Simulation summary

vdW-DF3-opt2 predicts that Sc₃NiCu₂ in Cmmm (+1.5% biaxial strain in the (001) plane) has a theoretical band gap of 0.00 eV.
HSE12s gives Cd₃MgSe₄ in R3m a theoretical band gap of 1.91 eV.
DD-RSH-CAM predicts that BaCF in C2/m has a theoretical band gap of 6.59 eV.
In experiments on Mg0.5Zn0.5O (alloy), the band gap is 4.5 eV (film). DFT-r2SCAN predicts that MgZnO₂ in P4/mmm (+1% uniaxial strain along [110], other dimensions held) has a theoretical band gap of 2.23 eV.
optB88-vdW gives V₂MoO₈ in Cmm2 a theoretical band gap of 0.96 eV.
PBEsol+D3 predicts that PH₂F₃ in Cmcm has a theoretical band gap of 5.71 eV.
DFT (LDA) gives Hg₂ZnSeTe₂ in Imm2 (-2.4% uniaxial strain along [100]) a theoretical band gap of 0.00 eV.
r2SCAN+D3(BJ) predicts that Ca₂AgSb in Fm-3m has a theoretical band gap of 0.00 eV.
HSEsol+SOC predicts that Sc₂Zr₃N₄ in P-3m1 has a theoretical band gap of 0.00 eV.
DFT-HSE06 gives In₃Al₂P₂Sb₃ in R3m (-3% biaxial strain in the (0001) plane) a theoretical band gap of 0.28 eV.
DFT-HSE06 gives Ba₂SrZn in P4mm a theoretical band gap of 0.00 eV.
DFT-PBEsol gives Zr₂Cu₃In₂ in R-3m (on the lattice of Zr2Ir3In2) a theoretical band gap of 0.00 eV.
MS0 predicts that HfPtAl in P6₃/mmc (on the lattice of TiPtAl) has a theoretical band gap of 0.00 eV.
v2-sregTM gives LaAuS₂ in C2/m a theoretical band gap of 1.71 eV.
rev-vdW-DF2 gives B₃N₂P in I-4m2 a theoretical band gap of 1.43 eV.
r2SCANh+SOC gives Pb3MgSe2Te2 in R3m (remark: doubtful: the step to a band edge, which was taken from another method's bands, may not hold here) a theoretical band gap of 0.57 eV.
In experiments on unstrained BeTe (F-43m), the band gap is 2.8 eV. WC predicts that B3 beryllium telluride (-0.75% uniaxial strain along [001]) has a theoretical band gap of 1.82 eV.
DFT-HSE06 predicts that Ag₂Cu in I4/mcm has a theoretical band gap of 0.00 eV.
PBEsol+U predicts that ilmenite NiTiO3 in R-3 (remark: not the ground state) has a theoretical band gap of 3.08 eV.
DFT-PBEsol gives α-potassium borohydride in F-43m a theoretical band gap of 5.90 eV.
DFT-r2SCAN predicts that RbAgBr₂ in R-3m has a theoretical band gap of 2.75 eV.
N12-SX predicts that SrAg₂Se₂ in P-3m1 has a theoretical band gap of 1.42 eV.
DFT-HSE06 predicts that WRu3 in Pmmn has a theoretical band gap of 0.00 eV.
DFT-HSE06 predicts that Ni₂Al in Fd-3m (on the lattice of Ni2In) has a theoretical band gap of 0.00 eV.